DFT results

At the r2SCAN+rVV10 level, a surface Si atom (bonded to 3 O and F, and to O of the adsorbate; 1.3 Å below the adsorbate-free surface's top heavy atom) beside intact adsorbed Hf(MeCp)2Me(OMe) on amorphous SiO2 with a surface fluorine density of 4.1 nm⁻² (areal coverage of 0.69 per square nanometer) (remark: one small patch, and a learned potential made the glass; the surface is metastable, as it has a lower form; partly dissociated, with a bond stretched by over 18%) shows a min. Si-O bond distance of 1.66 Å, a Si-O bond length (max) of 1.68 Å, a Si–F bond length of 1.77 Å and a d(Si–O_ads) of 1.71 Å.